Calculated properties

* am-InGaZnO<sub>4</sub>, O atom (bonded to 2 In and 2 Zn; to 2 In and 1 Zn without the defect; 2.55 Å from the defect) at an O vacancy holding two H (charge 0; as two H on metals; the missing O was bonded to 1 Ga and 3 Zn; nearest metals Zn at 1.7 Å, Zn at 1.9 Å, Zn at 2.5 Å, Ga at 3.1 Å and In at 3.4 Å): LAK on r2SCAN geometries (remark: such values missed their lab check; a learned potential made the glass) oxygen-17 quadrupolar coupling C_Q -3.64 MHz